Computed values

α-cristobalite SiO₂(101) slab with single (Q3) silanols at a coverage of 4.9 nm⁻², W atom (in C5O5W; bonded to 5 C, and to O of the surface) of the adsorbed product of the step W(CO)6 → W(CO)5* + CO, surface coverage 0.61 nm⁻² by HSE06 ΔSCF on r2SCAN+rVV10 geometries (remark: its lab check passed, but had no case like this; its calibration, in a metal, may not carry over; the product may have lower forms; less sure for a transition metal in a compound) => W 4f7/2 BE (vs. E_vac of the adsorbate-free surface, one-point calibration to experiment) 36.89 eV